Calculated properties

With r²SCAN, we obtain for P substituting for Cu at an extrinsic stacking fault (ESF) on (111) in copper [Fm3̄m] (remark: this method missed its lab check) a Δγ per 1% of sites (dilute random solution estimate) of -13.9 mJ/m².

Calculations on substitutional P on the Pt site at the (111) intrinsic stacking fault in platinum [Fm3̄m] with r²SCAN (remark: this method missed its lab check; a lower structure may be missing; may be too low, as whole planes slid) yield a Δγ per 1% of sites (dilute random solution estimate) of -97.7 mJ/m².

Calculations on Bi on Rh's site at the coherent twin boundary on (111) in Rh [Fm-3m] with r²SCAN (remark: this method missed its lab check) yield a Δγ per 1% of sites (dilute random solution estimate) of -3.1 mJ/m².

With r²SCAN, we obtain for substitutional Mn on the Ag site at the (111) intrinsic stacking fault in silver [Fm3̄m] (remark: this method missed its lab check) a Δγ per 1% of sites (dilute random solution estimate) of 0.3 mJ/m².

With r²SCAN (VASP), we obtain for Y on Ru's site at the intrinsic stacking fault on (111) in Ru [Fm-3m] (remark: this method missed its lab check) a Δγ per 1% of sites (dilute random solution estimate) of 30.0 mJ/m².

Calculations on Be solute atom at an Ir lattice site, coherent TB on (111), in iridium [Fm3̄m] with r²SCAN (remark: this method missed its lab check) yield a Δγ per 1% of sites (dilute random solution estimate) of -9.5 mJ/m².

Calculations on substitutional Te on the Au site at the (111) intrinsic stacking fault in gold [Fm3̄m] with r²SCAN (VASP) (remark: this method missed its lab check) yield a Δγ per 1% of sites (dilute random solution estimate) of -6.7 mJ/m².

With r²SCAN, we obtain for Ni substituting for Os at the I2 intrinsic stacking fault on (0001) in osmium [P6₃/mmc] (remark: this method missed its lab check; the reference site may not be converged) a Δγ per 1% of sites (dilute random solution estimate) of -18.1 mJ/m².

With r²SCAN, we obtain for Mn on Al's site at the coherent twin boundary on (111) in Al [Fm-3m] (remark: this method missed its lab check; the reference site may not be converged) a Δγ per 1% of sites (dilute random solution estimate) of 4.8 mJ/m².

Calculations on Li substituting for Ti at the I2 intrinsic stacking fault on (0001) in titanium [P6₃/mmc] with r²SCAN (remark: this method missed its lab check; this method probably overstates the magnetism) yield a Δγ per 1% of sites (dilute random solution estimate) of -10.9 mJ/m².

With r²SCAN, we obtain for Ag on Zr's site at the I2 stacking fault on (0001) in Zr [P63/mmc] (remark: this method missed its lab check) a Δγ per 1% of sites (dilute random solution estimate) of -9.1 mJ/m².

Calculations on Mo on Re's site at the I2 stacking fault on (0001) in Re [P63/mmc] with r²SCAN (remark: this method missed its lab check) yield a Δγ per 1% of sites (dilute random solution estimate) of -15.3 mJ/m².

Calculations on In on Al's site at the intrinsic stacking fault on (111) in AlSb [F-43m] (charge 0) with r²SCAN (VASP) (remark: not checked against measurements; no larger than its uncertainty) yield a change in the fault energy per 1% of sites (of the Al sites, estimated for a dilute random solution) of 0.0 mJ/m².

Calculations on substitutional Tl on the In site at the (111) intrinsic stacking fault in indium antimonide [F4̄3m] (charge state 0) with r²SCAN (VASP) (remark: not checked against measurements; no larger than its uncertainty) yield a change in the fault energy per 1% of sites (of the In sites, estimated for a dilute random solution) of 0.1 mJ/m².

With r²SCAN (VASP), we obtain for substitutional Ga on the Al sublattice at an anti-phase boundary on (111) in scandium trialuminide [Pm3̄m] (rigid-body shift (1/2)[11̄0]) (remark: not checked against measurements; no larger than its uncertainty) a change in the fault energy per 1% of sites (of the Al sites, estimated for a dilute random solution) of 0.3 mJ/m².

Calculations on substitutional Tl on the In site at the (111) intrinsic stacking fault in indium phosphide [F4̄3m] (charge state 0) with r²SCAN (VASP) (remark: not checked against measurements; no larger than its uncertainty) yield a change in the fault energy per 1% of sites (of the In sites, estimated for a dilute random solution) of 0.2 mJ/m².